zirconium disilicide (Cmcm), S interstitial migration, resting state: S_Si + kicked-out Si; r2SCAN+rVV10 on rescaled r2SCAN geometries (remark: not checked against measurements); migration energy for three-dimensional diffusion excluding zero-point energy: 2.32 eV; 3D diffusion barrier with r2SCAN zero-point correction: 2.33 eV